We ran r2SCAN+rVV10 on Hg₃P₁₆Sn₈Zn₅ in C2 and found that its shear modulus G is 39 GPa and its Young's modulus is 99 GPa.